Simulation summary

crystal; symmetry; system; theory; D(E) averaged from about 0.4 eV below to about 0.4 eV above E_F [states/eV per atom]
Y3PtAl3Ge2; P-62m; neutral Al-on-Ge antisite, 27-atom cell; r2SCAN+rVV10; 0.353